{"compound": "aqueous [CrCl5(H2O)]²⁻ ion", "system": "octahedral, spin multiplicity 4", "method": "B3LYP-D4/C-PCM with 12 explicit outer waters", "average first-shell Cr–Cl distance [Å]": 2.394, "mean Cr–O(water) bond distance [Å]": 2.021, "total number of HBs donated to the outer solvating waters": 2, "number of H-bonds accepted by the solute from the outer waters": 9}
{"compound": "aqueous [CrCl3(OH)(H2O)2]⁻", "system": "octahedral, quartet", "method": "B3LYP-D4/C-PCM with 12 explicit outer waters", "average first-shell Cr–Cl distance [Å]": 2.400, "mean chromium–oxygen distance for coordinated OH⁻ [Å]": 1.922, "mean Cr–O(water) bond distance [Å]": 2.054, "total number of HBs donated to the outer solvating waters": 5, "number of H-bonds accepted by the solute from the outer waters": 7}
{"compound": "[CrO3Cl]⁻(aq)", "system": "tetrahedral shape, 2S + 1 = 1", "method": "B3LYP-D4/C-PCM with 12 explicit outer waters", "average first-shell Cr–Cl distance [Å]": 2.190, "average chromium–oxo bond length [Å]": 1.597, "total number of HBs donated to the outer solvating waters": 0.00, "number of H-bonds accepted by the solute from the outer waters": 5}